Computed values

crystal; space group; system; method; remark; result
α-quartz silica; -; complex formed by a substitutional Ge impurity at the Si site and a substitutional B impurity at the Si site, charge +1, spin 1, about C1 symmetry, nucleus: O with 1 B at 1.46 Å and 1 Si at 1.69 Å, with the most spin; PBEsol on HSE06 geometries; HSE06, which gave the structure, may spread the hole too far; "isotropic ¹⁷O hyperfine coupling a -8.19 MHz; axial ¹⁷O hyperfine coupling b (A∥ = a + 2b) -31.7 MHz; quadrupole coupling eQVzz/h of ¹⁷O 7.50 MHz; net spin on the atom (in its Voronoi cell) 0.413 electrons"
monoclinic hafnia; P21/c, No. 14; substitutional Ru impurity at the Hf site, charge -1, spin 1/2, about C1 symmetry, nucleus: O with 1 Ru at 1.99 Å and 2 Hf at 2.01 to 2.11 Å, 1.99 Å from the atom with the most spin; HSE06; -; "isotropic ¹⁷O hyperfine coupling a 0.80 MHz; axial ¹⁷O hyperfine coupling b (A∥ = a + 2b) -6.14 MHz; quadrupole coupling eQVzz/h of ¹⁷O -3.53 MHz; field-gradient asymmetry η 0.55; net spin on the atom (in its Voronoi cell) 0.032 electrons; net p spin on the atom (in its PAW sphere) 0.016 electrons"
anatase (titanium dioxide); -; substitutional Fe impurity at the Ti site, charge +1, spin 3/2, about D2d symmetry, nucleus: O with 3 Ti at 1.93 to 1.97 Å, 4.24 Å from the atom with the most spin, mean of 8 alike; r²SCAN on HSE06 geometries; "a lower, rearranged state exists; in a test radical the isotropic part was over 25% off the all-electron value"; "isotropic ¹⁷O hyperfine coupling a -0.20 MHz; axial ¹⁷O hyperfine coupling b (A∥ = a + 2b) -0.26 MHz"
corundum (aluminum oxide); -; interstitial Cu, charge +3, spin 1, about S6 symmetry, nucleus: O with 4 Al at 1.84 to 2.01 Å, 4.6 Å from the atom with the most spin, mean of 6 alike; DD-PBE0 on HSE06 geometries; -; "isotropic ¹⁷O hyperfine coupling a -0.67 MHz; axial ¹⁷O hyperfine coupling b (A∥ = a + 2b) -0.58 MHz; quadrupole coupling eQVzz/h of ¹⁷O 2.39 MHz; net spin on the atom (in its Voronoi cell) 0.005 electrons"